r2SCAN + SOC run on triclinic O7 Sr2 V2 in P-1 finished: spin splitting of the valence band = 0.00 meV, k-linear spin-splitting coefficient of the valence band = 0.00 eV Å, spin splitting Δ_CB = 0.00 meV, spin-splitting parameter α of the conduction band = 0.00 eV Å